Computed values

C17H16N4 in Pc, #7 / r²SCAN + SOC / valence-band spin-splitting energy 0.00 meV / magnitude of the conduction-band spin splitting 0.00 meV
C11H14ClNOS in P21 / r²SCAN + SOC / valence-band spin-splitting energy 0.00 meV / magnitude of the conduction-band spin splitting 0.00 meV
H4La2Po in R-3m, #166 / r²SCAN + SOC / valence-band spin-splitting energy 0.00 meV / linear-in-k valence-band spin-splitting parameter 0.00 eV Å / magnitude of the conduction-band spin splitting 0.00 meV / spin-splitting parameter α of the conduction band 0.00 eV Å
InO4Tl5 in C2/m, #12 / r²SCAN + SOC / valence-band spin-splitting energy 0.00 meV / linear-in-k valence-band spin-splitting parameter 0.00 eV Å / magnitude of the conduction-band spin splitting 0.00 meV / spin-splitting parameter α of the conduction band 0.00 eV Å